vdW-DF run on NiCo₂Te₆ in P3̄1m (remark: doubtful: the k-mesh, or the interpolation on it, may be too coarse) finished: density of states within about 0.2 eV of the Fermi energy = 0.523 states/eV per atom
PBEsol run on Rh2Sn in Pnma, (001) surface, 12.0 Å film finished: work function φ = 4.61 eV
PBEsol run on Ni₉FeZr₂ in P4/mmm, neutral iron vacancy, calculated in a cell of 48 atoms finished: density of states within about 0.4 eV of the Fermi energy = 0.647 states/eV per atom, spin polarisation near the Fermi level = -22.42 %, net spin magnetisation per cell = 15.72 μB, maximum atom-resolved spin moment = 2.995 μB
HSE06 run on WTi2SiC4 in P3m1, Ta substituting for W, 1 in 4 finished: substitutional energy = -1.66 eV